Computed values

Q: What does r²SCAN+rVV10 give for the reaction Si-O + HCl → Si-Cl + H-O of one molecule with one Si-O bond in low-density amorphous SiO2 (at one 1.62 Å bond picked as typical, with the attacked Si bonded to 4 O, and the leaving O to 2 Si at an angle of 123° to the bond, with the molecule beside it, before it reacts) (remark: the glass is a bond-switching model)?
A: The separation between the Si under attack and the departing O is 1.63 Å, the distance from the molecule-derived Cl to the attacked Si site is 4.07 Å, the internuclear distance r from the transferred H to the Cl of the attacking molecule is 1.29 Å and the leaving O–transferred H separation is 2.05 Å.